Task: estimate the r²SCAN+rVV10 on rescaled rev-vdW-DF2 geometries result for Ru(0001) with subsurface interstitial H (H coverage 15.7 atoms/nm² (9 per cell), most weakly bound atom at its most stable subsurface site within 2.15 Å of the surface, the rest staying adsorbed) (remark: the same calculation in rev-vdW-DF2 missed its lab check on pure metals).
Answer: energy referenced to hydrogen adsorbed on the surface 0.92 eV

Task: estimate the BEEF-vdW on rescaled rev-vdW-DF2 geometries result for interstitial hydrogen beneath the stepped Ir(211) surface (H coverage 9.6 atoms/nm² (7 per cell), most weakly bound atom at its most stable subsurface site within 2.15 Å of the surface, the rest staying adsorbed) (remark: the same calculation in rev-vdW-DF2 missed its lab check on pure metals).
Answer: energy referenced to hydrogen adsorbed on the surface 1.28 eV

Q: What does r²SCAN+rVV10 on rescaled rev-vdW-DF2 geometries give for subsurface interstitial H under the Si-terminated tetragonal WSi2(112) surface (the most weakly bound atom of an adsorbed layer of 9.7 H atoms/nm² (8 per cell), with the others left on the surface, most stable site up to 2.15 Å deep) (remark: the same calculation in rev-vdW-DF2 missed its lab check on pure metals)?
A: The energy referenced to hydrogen adsorbed on the surface is 1.28 eV.

Task: estimate the rev-vdW-DF2 result for H incorporated interstitially just under the mixed Al–Rh termination of RhAl(110) (least strongly bound atom of the H adlayer (10.6 nm⁻², 8 per cell), lowest-energy site at a depth of 2.15 to 4.3 Å, other adatoms remaining on the surface) (remark: this method missed its lab check on pure metals).
Answer: energy referenced to hydrogen adsorbed on the surface 1.36 eV

Q: What does RPBE on rescaled rev-vdW-DF2 geometries give for Cu(111) with subsurface interstitial H (H coverage 15.8 atoms/nm² (8 per cell), most weakly bound atom at its most stable subsurface site within 2.15 Å of the surface, the rest staying adsorbed) (remark: the same calculation in rev-vdW-DF2 missed its lab check on pure metals; metastable, as a structure with another adatom moved lies lower)?
A: The energy referenced to hydrogen adsorbed on the surface is 0.34 eV.

Q: What does BEEF-vdW on rescaled rev-vdW-DF2 geometries give for subsurface interstitial H under the Ru/Si-terminated CsCl-type RuSi(110) surface (the most weakly bound atom of an adsorbed layer of 9.6 H atoms/nm² (7 per cell), with the others left on the surface, most stable site 2.15 to 4.3 Å deep) (remark: the same calculation in rev-vdW-DF2 missed its lab check on pure metals)?
A: The energy referenced to hydrogen adsorbed on the surface is 1.65 eV.

Q: What does r²SCAN+rVV10 on rescaled rev-vdW-DF2 geometries give for interstitial hydrogen beneath the stepped Mo(321) surface (H coverage 10.8 atoms/nm² (6 per cell), most weakly bound atom at its most stable subsurface site within 2.15 Å of the surface, the rest staying adsorbed) (remark: the same calculation in rev-vdW-DF2 missed its lab check on pure metals)?
A: The energy referenced to hydrogen adsorbed on the surface is 1.12 eV.

Q: What does RPBE on rescaled rev-vdW-DF2 geometries give for H incorporated interstitially just under the mixed Al–Ni termination of NiAl(110) (least strongly bound atom of the H adlayer (10.0 nm⁻², 7 per cell), lowest-energy site at a depth of 2.15 to 4.3 Å, other adatoms remaining on the surface) (remark: the same calculation in rev-vdW-DF2 missed its lab check on pure metals)?
A: The energy referenced to hydrogen adsorbed on the surface is 0.64 eV.

Task: estimate the r²SCAN+rVV10 on rescaled rev-vdW-DF2 geometries result for atomic hydrogen incorporated interstitially just below the Si-terminated (111) facet of NiSi₂ (least strongly bound atom of the H adlayer (9.8 nm⁻², 5 per cell), lowest-energy site at a depth of 2.58 to 5.16 Å, other adatoms remaining on the surface) (remark: the same calculation in rev-vdW-DF2 missed its lab check on pure metals).
Answer: energy referenced to hydrogen adsorbed on the surface 1.77 eV

Task: estimate the RPBE on rescaled rev-vdW-DF2 geometries result for subsurface interstitial H under the Si-terminated tetragonal MoSi2(112) surface (the most weakly bound atom of an adsorbed layer of 9.7 H atoms/nm² (8 per cell), with the others left on the surface, most stable site 2.15 to 4.3 Å deep) (remark: the same calculation in rev-vdW-DF2 missed its lab check on pure metals).
Answer: energy referenced to hydrogen adsorbed on the surface 1.20 eV